DFT results

r²SCAN run on Fe3AsN (I4/mcm, #140) finished: mean Bader charge (Fe) = 0.80 e, mean Bader charge (As) = -0.83 e, mean Bader charge (N) = -1.58 e